With DFT-HSE06, we obtain for amorphous Si–Mg–Ta–O (27.6 at.% Si, 5.6 at.% Mg, 1.7 at.% Ta and 65.1 at.% O) (remark: a learned potential made the glass) a calculated band gap including tail states of 5.406 eV.